compound  symmetry  system  functional  result
Na2FeBr4  Cmmm  Te substituting for Br (4-fold site), 1 in 16  r²SCAN+rVV10  net spin moment of the cell 17 μB
double perovskite La₂FeCoO₆  #148  lead incorporated on the cobalt sublattice, 1 of 4 replaced  mTASK  net spin moment of the cell 31 μB; largest spin moment on one atom 4.264 μB
CaSc4NiO8  R3m  N substituting for O (next to 1 Ni and 3 Sc), 1 in 16  GGA-PBEsol  net spin moment of the cell 3 μB; largest spin moment on one atom 1.498 μB
LuGaB2O5N  P1  middle pair  r²SCAN+D3(BJ)-ATM  net spin moment of the cell 2 μB; largest spin moment on one atom 0.513 μB